NdTl₃ (Pm3̄m) was studied in BEEF-vdW, where its average DOS within approximately ±0.4 eV of the Fermi level equals 1.533 states/eV per atom and its largest on-site spin moment equals 3.259 μ_B. CaIrGa₃ (I4mm) was studied in PBEsol, where its atomic volume equals 19.0 Å^3/atom. Within r2SCAN+rVV10, Ru substituting for Pt in 1T-PtSe2 (P-3m1) (1 in 9) is found to have a ΔE_sub of 0.53 eV. Within HSE06+D3(BJ), Pb at the Bi position (Pb_Bi) in GeBiTe₃ (P3̄1m) (1 in 6) is found to have a calculated largest energy gap near the Fermi level of 0.729 eV and a calculated occupied-unoccupied gap of 0.000 eV. Within r2SCAN+SOC, the (110) surface of BaSr4Ca8 (C2/m) (15.5 Å film) (remark: doubtful: it includes the strain energy of another functional's geometry) is found to have a surface energy γ of 0.51 J/m^2. Within HSE06, the (11-20) surface of CaLa2ZrO6 (R-3) (11.9 Å film) is found to have an average distance from each atom to its closest neighbor of 2.151 angstrom, a film thickness measured between the outermost atomic centers of 10.71 angstrom and a minimum atomic pair distance r_min of 1.958 angstrom. Within HSE06, Cs₄Co₂Se₃SF₂ (Cm) is found to have a ΔH_mix relative to Cs₂CoS₂F (P3̄m1) and Cs₂CoSe₂F (P3̄m1) of 3.620 meV per atom. Within HSE06, a neutral N interstitial in Nb2MoCrN4 (C2/m) (32-atom cell) is found to have an average DOS within approximately ±0.4 eV of the Fermi level of 0.094 states/eV per atom, a spin polarisation in the vicinity of the Fermi level of -4.47 %, a total spin magnetic moment of the cell of 0.160 μ_B and a largest on-site spin moment of 2.481 μ_B. Within LDA, CaBiSbO₆ (P312) (remark: doubtful) is found to have a hole effective mass mh* harmonically averaged over directions of 3.111 m_e. Within PBEsol, a neutral Se vacancy (V_Se) in YScCSe (P6₃mc) (32-atom cell) is found to have an average DOS within approximately ±0.4 eV of the Fermi level of 0.268 states/eV per atom. A neutral Hf-on-Pd antisite (site 4 of 4) in Hf2Pd9Sn (P4/mmm) (24-atom cell, from the pure elements) was studied in r2SCAN+SOC (remark: doubtful: it includes the strain energy of another functional's geometry), where its E_form equals 1.11 eV. Sb at the Bi position (Sb_Bi) in Cu₂BiO₄ (C2/c) (1 in 4) was studied in AM05 (remark: doubtful: it includes the strain energy of another functional's geometry), where its ΔE_sub equals 0.01 eV. Within WC, Sc₃InC (R3̄m) (remark: doubtful: the average over energy may be far from the value at the Fermi level itself, and can even change the other way) is found to have an average DOS within approximately ±0.4 eV of the Fermi level of 0.342 states/eV per atom. Cu₃Sn (I4/mmm) was studied in HISS, where its average DOS within approximately ±0.4 eV of the Fermi level equals 0.196 states/eV per atom. Within r2SCAN+rVV10+SOC, vanadium at the Hf position (14-fold site) in Hf₄NiGe₄ (C2/m) (1 in 12) is found to have an average DOS within approximately ±0.4 eV of the Fermi level of 0.437 states/eV per atom. ZrPtGe (Pnma) was studied in HSE06 (remark: doubtful: it includes the strain energy of another functional's geometry), where its ΔEf equals -1.18 eV/atom.